DFT results

DFT (r2SCAN) gives Ti4AlAsN2 (P-6m2) a number of electrons in occupied 3d states per Ti atom of 2.8, a normalized first moment of the occupied Ti 3d projected density of states about EF of -2.71 eV, a number of electrons in occupied 3p states per Al atom of 2.3, a normalized first moment of the occupied Al 3p projected density of states about EF of -2.82 eV, a number of electrons in occupied 4s states per As atom of 1.6 and a normalized first moment of the occupied As 4s projected density of states about EF of -11.89 eV.
r²SCAN shifted to the HSE06 gap predicts that BaMg2MnH8 (P42/mmc) has a no(589 nm) of 2.03 and a refractive index nc at 589 nm of 2.08.
r²SCAN+rVV10 predicts that RbNa2InBr6 (R3) has a hole eff. mass (ab plane) of 10 m_0 and an effective hole mass along the crystallographic c axis of 13 m_0.
DFT (r2SCAN) gives CuAuBe4 (F-43m) an optical absorption per unit volume of a small spherical particle in water between 400 and 700 nm of 16 μm²/μm³ and an optical absorption per unit volume of a small spherical particle in water between 700 and 1350 nm of 7.3 μm²/μm³.